Computed values

formula, space group, case, theory, remark, result, lab value
Y2AsSb, P-6m2, -, DFT (PBEsol), -, volume 26.6 Å³/atom, -
orthorhombic LiAlHf2O6, Pmm2, -, DFT (r2SCAN), -, formation energy -3.18 eV per atom, -
tetragonal LaPtAs, I41md, -, BEEF-vdW, without LO-TO splitting, ω_max(Γ) 216 1/cm, -
tetragonal Ta4N3, I4/mmm, -, DFT (PBEsol), -, formation energy -1.12 eV per atom, -
trigonal InBi4Se7, P-3m1, -, r²SCAN+rVV10, -, formation energy -0.44 eV per atom, -
Ta5Ti3, P4/mmm, -, DFT (r2SCAN), -, calculated bandgap 0.00 eV, -
cubic FeZn6, Fm-3m, +2% (111) biaxial strain, DFT (PBEsol), -, net magnetization 0.16 μ_B/atom, -
stannite Cu2HgGeS4, -, -3% (110) biaxial strain, MACE-MPA-0+D3(BJ) (machine-learned potential), -, E_strained − E_unstrained 12.22 meV/atom; ⟨σ_∥⟩ (tension positive) -3.326 GPa, -
tetragonal CClP, I4mm, at p = 1.5 GPa, rVV10, doubtful, m_h* (harmonic average over directions) 0.959 m0, -
HgB2C8N8, P-3m1, -, r²SCAN+D3(BJ), -, volume 16.3 Å³/atom, -
triclinic Cd2GeSiAs4, P1, -, DFT (r2SCAN), -, formation energy -0.08 eV per atom, -
tetragonal Nb3Mo2Al, P4/mmm, -, MACE-MPA-0 (machine-learned potential), -, Hill-averaged shear modulus G_H 60.25 GPa; Hill Young's modulus E_H 163.0 GPa; c11 323.2 GPa; c12 129.8 GPa; c13 128.3 GPa; c33 251.7 GPa, -
monoclinic C6H6Se4, P21, at p = 1 GPa, rVV10, doubtful, m_h* (harmonic average over directions) 1.454 m0, -
triclinic C20H10N4S2, P-1, -, rVV10, -, volume 11.0 Å³/atom, -
Hf4N3, C2/m, -, SG4, -, volume 12.9 Å³/atom, -
monoclinic BiO2 (bismuth dioxide), C2/c, "+3% biaxial strain parallel to (001), zero out-of-plane strain", r²SCAN+rVV10, -, "calculated direct gap E_g,dir 1.327 eV", "unstrained BiO2 (monoclinic, C2/c): optical gap = 2.0 eV (powder, UV-Vis diffuse reflectance)"
tetragonal Cs2NiF5, P4/mmm, -, r²SCAN+rVV10, -, net magnetization 0.00 μ_B/atom, -
A15 V3Pd, Pm-3n, +0.5% uniaxial strain along [111], PET-OMAD-S (machine-learned potential), -, E_strained − E_unstrained 0.211 meV/atom; uniaxial stress (tension positive) 1.002 GPa, -
YCrGa5, P4/mmm, spins alternating (001) planes, DFT (PBEsol), -, volume 17.6 Å³/atom, -
monoclinic TiTa2NbS8, P2/m, -, rVV10, -, volume 19.9 Å³/atom, -
Mg2PdO3, Immm, +4.5% shear strain between [100] and [010], DFT (PBEsol), -, "near-Fermi-level density of states (DOS, window half-width ≈ 0.2 eV) 0.617 states/eV per atom; E_strained − E_unstrained 4.948 meV/atom; shear stress τ 3.510 GPa", -
Li6AsP, P-6m2, -, PET-OMat-S+D3(BJ) (machine-learned potential), -, c44 26.53 GPa; polycrystalline Poisson's ratio ν (Hill average) 0.144; longitudinal sound velocity v_l (polycrystalline) 6.608 km s⁻¹; polycrystalline transverse sound velocity 4.261 km s⁻¹; θ_D^el 576.4 K, -
trigonal CoAg4Cu5, P3m1, -, PET-OMat-S (machine-learned potential), -, formation energy 0.16 eV per atom, -
hexagonal YNi3Si2, P6/mmm, same cell size and shape as YRh3Si2, hybrid DFT (HSE06), -, calculated bandgap 0.00 eV, -
rhombohedral Lu3BiO6, R-3, -, DFT (PBEsol), -, electron band mass 2.22 m0, -
tetragonal CoCuAl2, P4/mmm, -, DFT (r2SCAN), -, "near-Fermi-level density of states (DOS, window half-width ≈ 0.2 eV) 0.285 states/eV per atom; average v_F 7.350 10⁵ m/s; degree of spin polarisation around E_F -2.20 %; max. atomic spin moment m_s 0.769 μB", -
triclinic PdPt3Si4, P-1, -, DFT (r2SCAN), -, formation energy -0.66 eV per atom, -
Mg2Hg4SSe5, P3m1, -1% biaxial strain in the (0001) plane, DFT (PBEsol), -, volume 27.1 Å³/atom, -
Sr2Mn4GaSi3, Amm2, -, PET-OMat-S (machine-learned potential), -, volume 18.3 Å³/atom, -
tetragonal AlGaSSe2, P43, -, SG4, -, volume 26.9 Å³/atom, -
monoclinic Rb2K2AgAuP2, Pm, +1.5% (010) biaxial strain, MACE-MPA-0 (machine-learned potential), -, E_strained − E_unstrained 1.484 meV/atom; ⟨σ_∥⟩ (tension positive) 0.513 GPa, -
tetragonal MgCo2Pb, P4/mmm, -, DFT (r2SCAN), -, θ_D^el 345.9 K, -